When a (001) film of GaBr2 (about 10 Å thick, with I for the outermost Br) is calculated with DFT (LDA), the conduction band minimum below the vacuum level is 4.04 eV.

We ran DFT-PBEsol on Cd substituting for Au (CdAu) in AuRh2Y5 (Fmmm) (on 1 of 4 sublattice sites) and found that its DOS within ~0.4 eV of EF is 0.898 states/eV per atom.